Simulation summary

Within GFN1-xTB (tight binding), a neutral C antisite on the Si site (site 4 of 4) in MoSi4C5 in R3m (40-site supercell) is found to have an electronic density of states near the Fermi level (within about 0.4 eV) of 0.202 states/eV per atom.

Within PBE, PdNi4 (10-11) in R-3m (4.5 Å thick film) is found to have an electronic density of states near the Fermi level (within about 0.2 eV) of 1.865 states/eV per atom, a near-E_F spin polarization of -80.79 % and a maximum local spin moment of 0.876 μB.

Within PBE+D3(BJ), a Si-for-Al substitution (5-fold site) in LaAgAl3 in I4mm (1/27 substitution) is found to have an electronic density of states near the Fermi level (within about 0.4 eV) of 0.312 states/eV per atom.

Within SCAN, CuBiOTe in P4/nmm is found to have an electronic density of states near the Fermi level (within about 0.4 eV) of 0.127 states/eV per atom.